Computed values

We ran rev-vdW-DF2 on V_F^{×} in F6LiSrZn in #149 (27-atom cell, from the pure elements) (remark: doubtful: it includes the strain energy of another functional's geometry) and found that its formation energy is 0.56 eV.
We ran LDA on V_Zr^{×} in BI12Zr6 in #148 (38-atom cell, from the pure elements) (remark: doubtful: it includes the strain energy of another functional's geometry) and found that its formation energy is 3.29 eV.